r2SCAN+rVV10//rev-vdW-DF2 run on C–C scission step star-C4* → CCC* + C* on the Si-terminated (10-12) facet of TaSi2, star-C4: three bare carbon atoms around a fourth (remark: not checked against measurements; the surface itself rearranges) finished: reaction energy (each species adsorbed separately) = 0.34 eV
PBEsol + Boltzmann transport with a constant relaxation time run on Ge1 Lu1 Rh1 in #62, r2SCAN-relaxed structure, b < a < c (remark: the same calculation in r2SCAN missed its lab check on Hall coefficients for a constant mean free path) finished: ordinary weak-field Hall coefficient at 295 K (negative if electron-like) (field along a) = 2.67 ×10⁻¹⁰ m³/C, ordinary weak-field Hall coefficient at 295 K (negative if electron-like) (field along b) = 2.10 ×10⁻¹⁰ m³/C, ordinary weak-field Hall coefficient at 295 K (negative if electron-like) (field along c) = -3.23 ×10⁻¹⁰ m³/C, ordinary weak-field Hall coefficient at 295 K (negative if electron-like) (averaged over directions) = 0.516 ×10⁻¹⁰ m³/C
PBE0-D3(BJ)/SMD//B3LYP-D4 with no outer waters run on [SnF(H2O)5]³⁺(aq) + F⁻(aq) ⇌ [SnF2(H2O)4]²⁺(aq) + H2O (remark: the same calculation in ωB97M-V/SMD missed its lab check; the method's mean absolute error on like measurements is 8.8 log units) finished: log10 of the binding constant at 25 °C = 29.2
rev-vdW-DF2//r2SCAN+rVV10 run on HCl-covered MgO(100) (8.5 HCl/nm², initially bare), reaction HCl(g) → HCl(surface, split or whole), lateral cell area of 1.41 nm² (remark: not checked against measurements; a rebuilt layer, which a real surface needn't reach) finished: mean reaction energy (from zero up to this coverage) = -1.14 eV, mean reaction energy (from 5.7 per nm² up to this coverage) = -1.08 eV